First-principles data

RPBE ΔSCF on r²SCAN+rVV10 geometries predicts that a surface Rh atom (bonded to 9 Rh, and to Ga of the adsorbate; level with the adsorbate-free surface's top heavy atom) beside intact adsorbed GaCl3 on bare Rh(111) surface (coverage = 1.01/nm2) (remark: its lab check passed, but had no case like this; at best metastable, as a reacted form is lower) has a core-level Rh 3d5/2 binding energy (from the Fermi level, calibrated to one measured line) of 306.96 eV and a core-level Rh 3d5/2 binding-energy shift (relative to the substrate's own line) of -0.26 eV.